TaMoIn6 (P4/mmm, No. 123), +1.5% biaxial strain in the (100) plane, other dimensions held; PBE (remark: doubtful); N(E) within ~0.2 eV of E_F 0.313 states/eV per atom; spin polarization near the Fermi level 23.95 %